First-principles data

Formula, Symmetry, Case, Method, Remark, Result
(110)-oriented IrAl with Al(CH3CH(CH2)CH3)2Cp adsorbed on its Al/Ir-terminated surface, -, -, rev-vdW-DF2, -, shortest adsorbate-to-substrate Al–Ir bond distance 2.47 Å; shortest Al_ads–Al_surf distance 2.60 Å; shortest adsorbate-to-substrate C–Ir bond distance 2.21 Å; shortest adsorbate-to-substrate C–Al bond distance 2.32 Å; maximum Al–C bond distance in the adsorbate 2.51 Å; longest C–C bond in the adsorbed species 1.54 Å
amorphous In-Ga-Zn oxide (In:Ga:Zn = 2:1:1), -, "Ga atom (bonded to 4 O; 3.00 Å from the defect) at an O vacancy holding one H (charge -1; as H on metal; the missing O was bonded to 3 In and 1 Ga; nearest metals In at 1.8 Å, In at 2.4 Å, Ga at 2.6 Å, In at 3.5 Å and In at 3.6 Å)", HSE06 on r2SCAN geometries, "such values missed their lab check; a learned potential made the glass; it may ionize in a larger cell; metals trap two of the electrons, and in HSE06 such forms are almost never as stable as charge +1; includes a lasting rearrangement of the glass", ⁷¹Ga quadrupolar coupling constant C_Q 26.1 MHz
amorphous In2O3, -, "In atom (bonded to 4 O and 2 H; to 6 O without the defect; 1.84 Å from the defect) at an O vacancy holding two H (charge 0; as two H on metals; the missing O was bonded to 4 In; nearest metals In at 1.8 Å, In at 2.4 Å, In at 2.5 Å, In at 3.1 Å and In at 3.7 Å)", HSE06 on r2SCAN geometries, "such values missed their lab check, which had only other elements; a learned potential made the glass", ¹¹⁵In C_Q -246 MHz
gas-phase reaction B(NMe2)(OiPr)2 → B(NMe2)(OiPr) + OiPr, -, -, PBE0-D3(BJ), -, reactant B-O distance to the leaving group 1.380 Å; sum of Wiberg-Mayer bond orders to the leaving ligand 1.03; inverse compliance constant of the breaking bond 535 N/m; Bader fragment charge of the leaving ligand before dissociation -0.81 e; D_e (frozen fragment geometries) 544 kJ mol⁻¹
aqueous-phase reaction of F⁻ with the zirconium silicate model cluster Si(OH)3–OZr(OH)3 that breaks the Si–O bond, -, "3 additional explicit H₂O, etchant at 1 mol L⁻¹, associative reaction path", PBE0-D3(BJ)/SMD//B3LYP-D4, "this method missed its lab check; the change with temperature is unreliable; the metal has fewer neighbors than in many solids, so may react far more easily than its film; the metal may hold too few waters; forms with a further bridge, which can be much lower, were left out", log10 of the Eyring rate constant per bond (s⁻¹) at 80 °C and 1 M etchant 1.3
the reaction MoBr2* + H* → MoBr* + HBr* on Mo(321), -, -, rev-vdW-DF2, "this method missed its lab check; the path may rise further; only an estimate, as no saddle converged", activation energy relative to the separately adsorbed reactants 3.29 eV
SiI2* dissociation into SiI* and I* on Si-terminated C54 TiSi2(111) with 17.6 Si adatoms per nm², -, 1.36 nm² of surface per periodic cell, r2SCAN+rVV10//rev-vdW-DF2, the same calculation in rev-vdW-DF2 missed its lab check on clean surfaces' barriers; the surface itself rearranges; the layer rearranges into a lower form than its reference; the layer has a lower arrangement that the search missed; the search may have missed a lower arrangement of the layer, "forward barrier E_a,fwd, referenced to the adsorbed reactant 0.58 eV; transition-state energy relative to the separately adsorbed products 1.02 eV"
4H-SiC, -, "O_C–V_Si center, 4H polytype, charge +1, spin 3/2, on the hexagonal site of C and the quasi-cubic site of Si, about Cs symmetry, nucleus: Si with 4 C at 1.83 to 1.89 Å, 1.83 Å from the atom with the most spin, mean of 2 alike", DD-PBE0 on HSE06 geometries, a state with opposed spins is lower; not HSE06's ground state, spin density integrated over the atom's Voronoi cell 0.011 electrons
Cl_O in a-InGaZnO4 (cooling rate 270 K/ps), -, "on a fourfold-coordinated O site with Ga (1.90, 2.04 Å) and In (2.12, 2.30 Å) neighbors in the defect-free host", HSE06 (relaxed in HSE06), a learned potential made the glass; not checked against measurements; one site in one model; includes a lasting rearrangement of the glass, (1+/1-) transition level below the conduction band -0.74 eV
lone niobium atom on a free-standing one-layer 1H-WS2 membrane with a small pore of two neighbouring missing S columns, -, adatom at its binding site, r2SCAN+rVV10, -, net atomic charge of Nb from Bader analysis 0.87 e; Hirshfeld magnetic moment of Nb 0.02 μ_B; net spin magnetization 1 μ_B; nearest-neighbour Nb–W distance 2.54 Å; nearest-neighbour Nb–S distance 2.57 Å
"hydroxylated monoclinic HfO2(001), with 7.6 bridging OH per nm²", -, "surface Hf atom (bonded to 6 O, and to O of the adsorbate; 1.1 Å below the adsorbate-free surface's top heavy atom) beside the adsorbed product of the step O-H* + MoO2Cl2 → O-MoO2Cl* + HCl, coverage 0.95 per nm²", r2SCAN ΔSCF on r2SCAN+rVV10 geometries, "its lab check passed, but had no case like this; the product may have lower forms; less sure for a transition metal in a compound", Hf 4f7/2 binding energy shift relative to the substrate peak -0.14 eV; initial-state contribution to the Hf 4f7/2 core-level shift relative to the substrate peak -0.29 eV; screening component of the substrate-referenced hafnium 4f7/2 binding-energy shift 0.15 eV
reaction Al(Me-amd)(CH3)2* → Al(CH3)2* + Me-amd* on Rh(111), -, "Me-amd: N,N'-dimethylacetamidinate", rev-vdW-DF2, this method puts whole depositions too far uphill, ΔE_rxn (species adsorbed separately) 0.09 eV
"1,3-CHD(ads) on Cu(111)", -, "chd: 1,3-cyclohexadiene", optB88-vdW//rev-vdW-DF2, the same calculation in rev-vdW-DF2 missed its lab check, adsorption energy (negative values indicate binding) -0.75 eV; formation energy referenced to gas-phase CH4 and H2 5.75 eV
Si, -, "Sn_Si–V_Si center, charge -1, spin 1/2, about C2h symmetry, nucleus: Si with 4 Si at 2.36 to 2.38 Å, 6.69 Å from the atom with the most spin, mean of 2 alike", PBEsol on HSE06 geometries, sensitive to the k-mesh; the isotropic part lacks core polarization, ²⁹Si isotropic hyperfine coupling constant 1.88 MHz; anisotropic part b of the silicon-29 hyperfine interaction (where A∥ = a + 2b) 0.17 MHz
a-SiO2, -, "reaction Si-O + CH3OH → Si-OCH3 + H-O of one molecule with one Si-O bond, single typical site: bond length 1.62 Å, Si under attack with 4 O neighbors, departing O with 2 Si neighbors and a bond angle of 142°", transition-state theory on r2SCAN+rVV10, not checked against measurements; a learned potential made the glass; no tunnelling or back reaction, "log10 of the attempt frequency in s⁻¹ at 900 °C, including the zero-point energy factor 12.2"
zinc-blende AlAs, F-43m, Na on Al's site, r2SCAN with HSE06 band edges + a polaron self-interaction correction, -, (1-/2-) double acceptor level above the valence band 1.25 eV; (1-/2-) double acceptor level below the conduction band 0.84 eV
"wz-AlN:Mg,Ti with 12.5% Mg and 12.5% Ti as percentages of all cation sites", -, "fully relaxed, single Al36Mg6Ti6N48 SQS, single domain", DFT-r2SCAN, not checked against measurements, elastic constant C11 347 GPa; elastic constant C12 139 GPa; elastic constant C13 116 GPa; elastic constant C33 276 GPa; elastic constant C44 108 GPa
pristine Ru(0001), -, "inhibitor layer of 1,3-dimethylimidazol-2-ylidene (bound by IMe → C5H7N2* + ½ H2), cell footprint 1.57 nm²", r2SCAN+rVV10, this method missed its lab check on layers' densities and losses, differential reaction energy per molecule between coverages of 3.8 and 4.4 nm⁻² 0.97 eV
amorphous In-Zn oxide (In:Zn = 2:1), -, "O atom (bonded to 1 In and 3 Zn; 3.61 Å from the defect) at an O vacancy holding two H (charge +2; as one H on metal and a hydroxyl; the missing O was bonded to 2 In and 2 Zn; nearest metals In at 2.0 Å, Zn at 2.1 Å, In at 2.7 Å, Zn at 3.3 Å and Zn at 3.4 Å)", HSE06 on r2SCAN geometries, such values missed their lab check; a learned potential made the glass, ¹⁷O NMR quadrupolar coupling parameter C_Q 2.69 MHz
amorphous In-Ga-Zn-O (In:Ga:Zn = 3:1:2), -, "O atom (bonded to 3 In; 3.51 Å from the defect) at interstitial H (charge -1; as a hydroxyl; nearest metals In at 2.7 Å, In at 2.8 Å, In at 2.8 Å, Ga at 2.9 Å and Zn at 3.3 Å)", HSE06 on r2SCAN geometries, "such values missed their lab check; a learned potential made the glass; it may ionize in a larger cell; metals trap two of the electrons, and in HSE06 such forms are almost never as stable as charge +1", ¹⁷O NMR quadrupolar coupling parameter C_Q 6.45 MHz
bilayer of α-In2Se3-type Ga2Se3 (fourfold side down) sliding from AbBcA BcCaB to AbBcA CaAbC stacking, -, "sites labeled bottom to top, uppercase for anions and lowercase for cations", r2SCAN+rVV10, not checked against measurements, magnitude of the electrostatic potential step across a lone α-In2Se3-type Ga2Se3 layer on this lattice 1.285 V; change in electrostatic potential difference across the slab (vacuum above minus vacuum below) -20.2 mV; switchable 2D sheet polarization (half the size of the change in dipole per area normal to the plane) 0.090 pC/m; interlayer binding energy (in AbBcA BcCaB stacking) 16.31 meV/Å²
"phosphosilicate glass (P/Si molar ratio 0.125, simulated as Si32P4O74)", -, "reaction P-O + HCl → P-Cl + H-O of one molecule with one P-O bond, 3 typical bonds, averaged", r2SCAN+rVV10, "barely checked against measurements; the glass is a bond-switching model; probably about 0.2 eV too low, to judge by coupled cluster on molecules; at some sites a higher saddle may lie on the way", saddle-point energy (isolated molecule + pristine glass taken as zero) 2.18 eV; activation energy relative to the molecule's lowest-energy state next to the bond 2.64 eV
gas-phase reaction SbH2(NHMe) → SbH + MeNH2, -, -, ωB97M(2)//PBE0-D3(BJ), not checked against measurements, reaction enthalpy at 298 K 79.1 kJ mol⁻¹
gas-phase reaction HfCl3(NMe2) → HfHCl3 + MeN=CH2, -, -, ωB97M(2)//PBE0-D3(BJ), not checked against measurements; the saddle lies below the separated products, "enthalpy of activation, ΔH‡, at T = 298 K for one step 189.1 kJ mol⁻¹"
the aqueous reaction HF + Ti(OH)3(OTi(OH)3) → TiF(OH)3 + Ti(OH)4, -, "undissociated molecules at 1 mol/L in pure water, no explicit solvent", r2SCAN-D4/SMD//B3LYP-D4, checked against only a few measurements; the continuum hydrates HF too weakly, Gibbs free energy of reaction at 25 °C -36.6 kJ mol⁻¹
F⁻ + NbCl⁺ ion-pair channel of gas-phase NbFCl under electron impact, -, -, PBE0-D3(BJ)//ωB97X-D3(BJ), not checked against measurements, thermodynamic threshold energy at 0 K 10.32 eV
the sublimation HfCl4(s) → HfCl4(g), -, "chain structure, space group P2/c, 2 formula units per primitive cell", PBE0-D4//rev-vdW-DF2, the same calculation in rev-vdW-DF2 missed its lab check on differences between like compounds, static-lattice sublimation energy 91.5 kJ mol⁻¹; molar enthalpy of sublimation at T = 298 K 86.7 kJ mol⁻¹; D4 contribution to ΔE_sub (static) 64.9 kJ mol⁻¹
gas-phase reaction Ge(NHMe)4 → Ge(NHMe)3 + NHMe, -, -, ωB97M-V//PBE0-D3(BJ), not checked against measurements, enthalpy of bond dissociation at 298 K 333.4 kJ mol⁻¹; Gibbs free energy of reaction at 298 K and 1 bar 277 kJ mol⁻¹; Gibbs free energy of reaction at 500 K and 1 bar 237 kJ mol⁻¹; Gibbs free energy of reaction at 700 K and 1 bar 198 kJ mol⁻¹
substitutional Cu on the Ta site in amorphous Ta4N5, -, site-averaged, DFT-r2SCAN, not checked against measurements; a learned potential made the glass; only 1 site gave a value; sites were chosen for an easy hop of the host's atom, vacancy exchange barrier with a neighboring Ta vacancy 0.45 eV
gaseous Ga(CH2Ph)Cl2, -, name: (benzyl)dichlorogallium, ωB97M-V without VV10//ωB97X-D3(BJ), not checked against measurements, mean electronic polarisability at zero frequency 20.4 Å^3
PF3 adsorbed on Al/Ru-terminated RuAl(110), -, 1.01 nm² of surface per periodic cell, rev-vdW-DF2, -, "electron work function at a surface coverage of 1.0 nm⁻² 5.29 eV; q_Bader per adsorbate (average, 1.0 nm⁻²) -0.14 e; electron work function at a surface coverage of 2.0 nm⁻² 5.53 eV; q_Bader per adsorbate (average, 2.0 nm⁻²) -0.11 e; electron work function at a surface coverage of 3.0 nm⁻² 5.73 eV; q_Bader per adsorbate (average, 3.0 nm⁻²) -0.11 e"
Cu3Al, Pmmn, "antisite disorder, LRO parameter 0.75, ordered = 1, random = 0", r2SCAN on PBEsol geometries, -, rough proportion of the projected density of states (PDOS) at the Fermi energy due to aluminum 10 %; rough proportion of the projected density of states (PDOS) at the Fermi energy due to copper 90 %